Task: estimate the DFT (r2SCAN) result for an O atom (bonded to 1 In and 3 Zn; 3.55 Å from the defect) at interstitial H (charge -1; as a hydroxyl; nearest metals Zn at 2.4 Å, Zn at 2.4 Å, Zn at 2.5 Å, Zn at 2.6 Å and Zn at 2.6 Å) in amorphous ternary oxide containing indium and zinc in a mole ratio of 1 to 5 (remark: not checked against measurements; a learned potential made the glass; it may ionize in a larger cell; metals trap two of the electrons, and in HSE06 such forms are almost never as stable as charge +1; includes a lasting rearrangement of the glass; without the cell's charged background, about 0.2 eV higher per unit of positive charge; with the core hole its sign may differ).
Answer: ΔEB(O 1s, initial state) with respect to the pristine-film O average 0.03 eV and initial-state O 1s core-level binding energy shift relative to the same atom in the defect-free structure -0.06 eV

Q: What does harmonic transition-state theory on optB88-vdW//rev-vdW-DF2 give for the dissociation of adsorbed SiH3Cl into adsorbed SiH2Cl and H on the Si-terminated C54-TiSi2(111) surface precovered with 4.4 CH3CH(CH3)O/nm² (1.36 nm² of surface per periodic cell) (remark: the same calculation in rev-vdW-DF2 missed its lab check on clean surfaces' barriers; the surface itself rearranges; the layer rearranges into a higher form than its reference, and a lower one may exist; the layer has a lower arrangement that the search missed; counts from the reactant's rearranged layer; the top may be too high, as its layer is in a higher form than the reactant's; the search may have missed a lower arrangement of the layer)?
A: The log10 of the backward rate constant in site⁻¹ s⁻¹ at 300 °C and unit coverages is 11.1.